crystal  space group  case  method  remark  result
YInI6  C2  sheet, 1 layer  DFT (LDA)  doubtful: it includes the strain energy of another functional's geometry  ΔEf -1.32 eV atom⁻¹
(001)-oriented V5Se2S2 surface  No. 12  film thickness 6.4 Å  DFT (r2SCAN)  doubtful  nearest-neighbor distance averaged over all atoms 2.394 angstrom; film thickness measured between the outermost atomic centers 4.672 angstrom; closest atom–atom distance 2.324 angstrom
A15 Ta3Au  Pm-3n  Nb substituting for Ta, 1 in 24  PET-OMat-S (machine-learned potential)  -  substitution energy E_sub -0.07 eV
Hf2Rh6C  Fm-3m  (111) surface, 18.3 Å film  hybrid DFT (HSE06)  doubtful: it includes the strain energy of another functional's geometry  γ_surf 2.51 J/m²